Simulation summary

LDA run on Cr3Sn [Pm-3n] finished: bulk modulus = 232 GPa
LDA (VWN) run on MgHgSe2 [C2/m] finished: theoretical band gap = 0.00 eV
PET-MAD-S 1.6 (machine-learned potential) run on Cs2F6Sn [Fm-3m] finished: lowest optical phonon at the zone centre (negative if imaginary) = 68.33 cm⁻¹
HSE06 run on CsNa2Bi [Fm-3m] finished: formation energy = -0.40 eV per atom
PET-OMAD-S (machine-learned potential) run on MgPb2ZnTe4 [Pmm2] finished: formation energy = -0.30 eV per atom
GGA-PBEsol run on AsLa2N [P4/nmm] finished: formation energy = -1.41 eV per atom
DD-r2SCANH run on BeSe4Zn3 [P-43m], +3% uniaxial strain parallel to [001] finished: theoretical smallest direct gap = 3.261 eV
rVV10 run on C4H5NO4S [P-1] (remark: doubtful) finished: mean electron effective mass = 2.89 electron masses